Simulation summary

## MgVO3 (P-1, triclinic), element: Li
r2SCAN results
mean binding energy of Li in the voids: 1.69 eV
mean voltage on filling with Li: 1.69 V
swelling on filling with Li: 4.1 %
Li atoms taken up per formula unit: 0.5
energy above rivals once filled with Li: 68 meV per atom